Pd3CuIn2 (P-3m1) was studied in PBEsol, where its magnetization M equals 0.0 μB/atom.
Within r2SCAN, PbZr(AsO4)2 (I-4) is found to have a magnetization M of 0.0 μB/atom.
LaBiSe (I4/mmm) was studied in r2SCAN, where its magnetization M equals 0.0 μB/atom.
Zr2BSb (P63/mmc) was studied in r²SCAN+rVV10, where its magnetization M equals 0.0 μB/atom.
Within r2SCAN, LiCrSe2 (R-3m) is found to have a magnetization M of 0.0 μB/atom.
Mg2InB3 (C2/m) was studied in r2SCAN, where its magnetization M equals 0.0 μB/atom.
NbMnCo2 (Fm-3m) was studied in r2SCAN, where its magnetization M equals 1.5 μB/atom.
CuBr-IV (P4/nmm) was studied in r²SCAN+rVV10, where its magnetization M equals 0.0 μB/atom.
ScGeSb (P4/nmm) was studied in r2SCAN, where its magnetization M equals 0.0 μB/atom.
Within r²SCAN+rVV10, BaZnSi (P63/mmc) is found to have a magnetization M of 0.0 μB/atom.
CdAlCl4 (P-1) was studied in r²SCAN+rVV10, where its magnetization M equals 0.0 μB/atom.
CsCdAs (P213) was studied in PBE, where its magnetization M equals 0.0 μB/atom.
Within r2SCAN, Y2SeS2 (Immm) is found to have a magnetization M of 0.0 μB/atom.
YZrCN (P4/mmm) was studied in r2SCAN, where its magnetization M equals 0.0 μB/atom.
Within r2SCAN, LiZnInS2 (R3m) is found to have a magnetization M of 0.0 μB/atom.
LuRhF6 (R-3) was studied in r2SCAN, where its magnetization M equals 0.0 μB/atom.